{"compound": "tmm adsorbed on Si-terminated tetragonal MoSi2(112)", "system": "tmm: trimethylenemethane", "method": "rev-vdW-DF2", "shortest C–Si bond length between adsorbate and surface [angstrom]": 1.97, "maximum C-C bond length within the adsorbate [angstrom]": 1.50}